Simulation summary

Zn$_2$HgCdTe$_4$ in I-4, tetragonal by LDA -> transverse speed of sound in a polycrystal 1.648 km/s, elastic Debye temperature 176.5 K
Sn$_2$Ga$_2$Y$_3$ in C2/m, monoclinic by PBEsol -> transverse speed of sound in a polycrystal 2.480 km/s, elastic Debye temperature 285.2 K
K2PtI2Br2 in Cmmm by MACE-MPA-0+D3(BJ) (machine-learned potential) -> transverse speed of sound in a polycrystal 1.296 km/s, elastic Debye temperature 129.0 K
Cu$_4$Ac$_4$O$_4$Se$_3$S in I4mm, tetragonal by MACE-MPA-0 (machine-learned potential) -> transverse speed of sound in a polycrystal 2.006 km/s, elastic Debye temperature 247.0 K
Co$_4$Mo$_3$NbSi$_4$ in Pm, monoclinic by PET-OMat-S (machine-learned potential) -> transverse speed of sound in a polycrystal 3.888 km/s, elastic Debye temperature 550.9 K
Ag3PtCu2Al10 in Amm2 by MACE-MPA-0 (machine-learned potential) -> transverse speed of sound in a polycrystal 1.605 km/s, elastic Debye temperature 217.1 K
Sn$_3$HfCd$_4$O$_{12}$ in P-1, triclinic by SevenNet-0 (machine-learned potential) -> transverse speed of sound in a polycrystal 2.995 km/s, elastic Debye temperature 427.9 K
Cs4Rb4Te3Se in I4mm by SevenNet-0 (machine-learned potential) -> transverse speed of sound in a polycrystal 1.137 km/s, elastic Debye temperature 100.0 K
Cd8Hg2Te3SSe6 in Pm by Stillinger-Weber (force field) -> transverse speed of sound in a polycrystal 1.988 km/s, elastic Debye temperature 214.2 K
Cd$_2$Si$_2$SbAs$_3$ in C2, monoclinic by SevenNet-l3i5 (machine-learned potential) -> transverse speed of sound in a polycrystal 1.876 km/s, elastic Debye temperature 211.0 K
Pd$_4$TiZrHf$_2$Ge$_8$ in I4mm, tetragonal by SevenNet-0 (machine-learned potential) -> transverse speed of sound in a polycrystal 1.924 km/s, elastic Debye temperature 250.4 K
Bi$_5$Hf$_4$Sb$_3$ in Fmm2, orthorhombic by PET-MAD-S 1.6 (machine-learned potential) -> transverse speed of sound in a polycrystal 1.594 km/s, elastic Debye temperature 180.3 K
Co3SiGe2 in P-3m1 by PET-OMat-S (machine-learned potential) -> transverse speed of sound in a polycrystal 1.662 km/s, elastic Debye temperature 246.0 K
Ga$_2$In$_3$PSb$_4$ in Imm2, orthorhombic by PBEsol -> transverse speed of sound in a polycrystal 2.132 km/s, elastic Debye temperature 227.3 K
Al$_4$NPAs$_2$ in Pmm2, orthorhombic by GFN1-xTB (tight binding) -> transverse speed of sound in a polycrystal 3.113 km/s, elastic Debye temperature 389.8 K
Al$_3$In$_2$P$_5$ in R3m, rhombohedral by PBEsol -> transverse speed of sound in a polycrystal 3.369 km/s, elastic Debye temperature 396.9 K
Zn$_{10}$TiZr$_7$Hf$_2$ in I4mm, tetragonal by PET-OMat-S (machine-learned potential) -> transverse speed of sound in a polycrystal 2.266 km/s, elastic Debye temperature 287.8 K
TlLa$_2$NaSeS$_3$ in Pm, monoclinic by PET-OMat-S (machine-learned potential) -> transverse speed of sound in a polycrystal 1.992 km/s, elastic Debye temperature 215.0 K
Pd$_4$W$_3$V$_5$ in I4mm, tetragonal by PET-OMat-S (machine-learned potential) -> transverse speed of sound in a polycrystal 1.642 km/s, elastic Debye temperature 226.1 K
Rb4Li4SeSTe2 in #107 by PET-OMat-S (machine-learned potential) -> transverse speed of sound in a polycrystal 1.870 km/s, elastic Debye temperature 200.1 K
Al4InGaN2As4 in Cm by PET-OMAD-S (machine-learned potential) -> transverse speed of sound in a polycrystal 2.779 km/s, elastic Debye temperature 346.4 K
Al$_2$AgNaSe$_4$ in I-4, tetragonal by LDA -> transverse speed of sound in a polycrystal 1.600 km/s, elastic Debye temperature 186.0 K
Ag$_3$MnSe$_4$ in I-42m, tetragonal by PBEsol -> transverse speed of sound in a polycrystal 1.027 km/s, elastic Debye temperature 121.1 K
Al$_4$Hg$_4$Mg$_2$CaSr in C2/m, monoclinic by PET-MAD-S 1.6 (machine-learned potential) -> transverse speed of sound in a polycrystal 1.921 km/s, elastic Debye temperature 227.1 K